First-principles data

Rh₃Fe₂ in I4/mmm / r2SCAN meta-GGA / reflectance at a wavelength of 450 nm 58 % / reflectance at a wavelength of 550 nm 58 % / reflectance at a wavelength of 633 nm 60 % / reflectance at a wavelength of 650 nm 61 %
La₄CaTe₅ in I4/m / r2SCAN+rVV10 / reflectance at a wavelength of 450 nm 15 % / reflectance at a wavelength of 550 nm 13 % / reflectance at a wavelength of 633 nm 22 % / reflectance at a wavelength of 650 nm 23 %
EuNi4B in P6/mmm / r2SCAN meta-GGA / reflectance at a wavelength of 450 nm 54 % / reflectance at a wavelength of 550 nm 59 % / reflectance at a wavelength of 633 nm 57 % / reflectance at a wavelength of 650 nm 56 %
Ca5Cu2Au in I4/mcm / r2SCAN meta-GGA / reflectance at a wavelength of 450 nm 62 % / reflectance at a wavelength of 550 nm 67 % / reflectance at a wavelength of 633 nm 70 % / reflectance at a wavelength of 650 nm 70 %
Ga₃AgCu₄Y₂ in P4̄m2 / r2SCAN meta-GGA / reflectance at a wavelength of 450 nm 36 % / reflectance at a wavelength of 550 nm 65 % / reflectance at a wavelength of 633 nm 77 % / reflectance at a wavelength of 650 nm 78 %
Sr2Rh4ZnAs3 in P-4m2 / r2SCAN meta-GGA / reflectance at a wavelength of 450 nm 51 % / reflectance at a wavelength of 550 nm 55 % / reflectance at a wavelength of 633 nm 51 % / reflectance at a wavelength of 650 nm 52 %
CrMnFe in I4mm / r2SCAN meta-GGA / reflectance at a wavelength of 450 nm 53 % / reflectance at a wavelength of 550 nm 53 % / reflectance at a wavelength of 633 nm 54 % / reflectance at a wavelength of 650 nm 54 %
ZrNiH3 in Cmcm / r2SCAN meta-GGA / reflectance at a wavelength of 450 nm 41 % / reflectance at a wavelength of 550 nm 42 % / reflectance at a wavelength of 633 nm 44 % / reflectance at a wavelength of 650 nm 44 %
Ta6VAl in Pm-3 / r2SCAN meta-GGA / reflectance at a wavelength of 450 nm 58 % / reflectance at a wavelength of 550 nm 59 % / reflectance at a wavelength of 633 nm 62 % / reflectance at a wavelength of 650 nm 62 %
AuAg₂Te₂ in C2/m / r2SCAN+rVV10 / reflectance at a wavelength of 450 nm 41 % / reflectance at a wavelength of 550 nm 42 % / reflectance at a wavelength of 633 nm 47 % / reflectance at a wavelength of 650 nm 48 %
Y₄SbTeSe₂ in P2/m / r2SCAN+rVV10 / reflectance at a wavelength of 450 nm 25 % / reflectance at a wavelength of 550 nm 24 % / reflectance at a wavelength of 633 nm 28 % / reflectance at a wavelength of 650 nm 30 %
In₃Au₂Pd₃ in P6₃/mcm / r2SCAN meta-GGA / reflectance at a wavelength of 450 nm 51 % / reflectance at a wavelength of 550 nm 58 % / reflectance at a wavelength of 633 nm 67 % / reflectance at a wavelength of 650 nm 69 %
IrRh₂O₆ in Pnnm / r2SCAN meta-GGA / reflectance at a wavelength of 450 nm 30 % / reflectance at a wavelength of 550 nm 26 % / reflectance at a wavelength of 633 nm 28 % / reflectance at a wavelength of 650 nm 28 %
PtRh₈Y₃ in R3̄m / r2SCAN meta-GGA / reflectance at a wavelength of 450 nm 60 % / reflectance at a wavelength of 550 nm 63 % / reflectance at a wavelength of 633 nm 67 % / reflectance at a wavelength of 650 nm 68 %
Zr2Fe3Si in P63/mmc / r2SCAN meta-GGA / reflectance at a wavelength of 450 nm 55 % / reflectance at a wavelength of 550 nm 58 % / reflectance at a wavelength of 633 nm 60 % / reflectance at a wavelength of 650 nm 60 %
ZrAuZn11 in C2/m / r2SCAN meta-GGA / reflectance at a wavelength of 450 nm 58 % / reflectance at a wavelength of 550 nm 55 % / reflectance at a wavelength of 633 nm 58 % / reflectance at a wavelength of 650 nm 58 %
CrB-type AlZr in Cmcm / r2SCAN meta-GGA / reflectance at a wavelength of 450 nm 44 % / reflectance at a wavelength of 550 nm 46 % / reflectance at a wavelength of 633 nm 49 % / reflectance at a wavelength of 650 nm 50 %
Zn₂₃Tm₆ in Fm3̄m / r2SCAN meta-GGA / reflectance at a wavelength of 450 nm 59 % / reflectance at a wavelength of 550 nm 61 % / reflectance at a wavelength of 633 nm 61 % / reflectance at a wavelength of 650 nm 62 %
Ta2Fe3Sn in P63/mmc / r2SCAN meta-GGA / reflectance at a wavelength of 450 nm 51 % / reflectance at a wavelength of 550 nm 55 % / reflectance at a wavelength of 633 nm 53 % / reflectance at a wavelength of 650 nm 54 %
PdTiHf in I4mm / r2SCAN meta-GGA / reflectance at a wavelength of 450 nm 57 % / reflectance at a wavelength of 550 nm 61 % / reflectance at a wavelength of 633 nm 61 % / reflectance at a wavelength of 650 nm 63 %
FeNb₃ in Pm3̄n / r2SCAN meta-GGA / reflectance at a wavelength of 450 nm 63 % / reflectance at a wavelength of 550 nm 66 % / reflectance at a wavelength of 633 nm 70 % / reflectance at a wavelength of 650 nm 70 %
Ga₆Pt₈Rh in R3̄ / r2SCAN meta-GGA / reflectance at a wavelength of 450 nm 51 % / reflectance at a wavelength of 550 nm 55 % / reflectance at a wavelength of 633 nm 58 % / reflectance at a wavelength of 650 nm 59 %
Cu2Zn3 in Imma / r2SCAN meta-GGA / reflectance at a wavelength of 450 nm 62 % / reflectance at a wavelength of 550 nm 78 % / reflectance at a wavelength of 633 nm 84 % / reflectance at a wavelength of 650 nm 84 %
Al₂Ga₄Ca in Cmcm / r2SCAN meta-GGA / reflectance at a wavelength of 450 nm 62 % / reflectance at a wavelength of 550 nm 67 % / reflectance at a wavelength of 633 nm 62 % / reflectance at a wavelength of 650 nm 61 %